[r2SCAN] As6CdGa2In5Sb2 in P1, close pair: minimum Cd–Cd separation = 3.959 Å
[HSE06] AsFrK2 in Fm-3m, Si incorporated on the As sublattice, 1 in 8: ΔE_sub = 2.69 eV
[EAM (force field)] CuTi2W in P4/mmm (remark: doubtful: it relaxed to a cell whose proportions differ from the given one's by over 8%; without LO-TO splitting): top zone-centre optical mode = 255 cm-1
[BEEF-vdW] ordered Mg1.5Zn0.5Au in P4/mmm, neutral Au vacancy, 24-atom cell, from the pure elements: formation enthalpy = 1.35 eV
[vdW-DF-C09] Ca3InN3 in Cmcm (remark: doubtful: it includes the strain energy of another functional's geometry): ΔHf = -0.99 eV atom⁻¹
[r2SCAN] In6P5Sb in P3m1, neutral In vacancy (site 4 of 6), 36-atom cell, from the pure elements: formation enthalpy = 4.37 eV
[HSE06] Hf2V3Fe in P63/mmc, (10-10) surface, 4.4 Å film (remark: doubtful: it includes the strain energy of another functional's geometry): surface energy σ = 2.38 J m-2
[rev-vdW-DF2] Se8Sn2TaTi in P2/m: ΔHf = -0.61 eV atom⁻¹
[r2SCAN] AlAs3Ga2 in P3m1, Zn incorporated on the Al sublattice (site 2 of 2), 1 in 6: calculated largest spacing between adjacent energy levels near the Fermi level = 1.158 eV, calculated HOMO-LUMO energy gap ΔEHL = 0.000 eV
[r2SCAN] Zr2TaSi2 in P4/mbm (remark: doubtful: the average over energy may be far from the value at the Fermi level itself, and can even change the other way): density of states within about 0.4 eV of the Fermi energy = 0.438 states/eV per atom
[WC] La4SbTe7 in P-4m2, I incorporated on the Te sublattice (site 2 of 5), 1 in 14: density of states within about 0.4 eV of the Fermi energy = 0.213 states/eV per atom
[PBEsol] HfNbNiSi2 in C2/m, (010) surface, 7.6 Å film: work function φ = 4.38 eV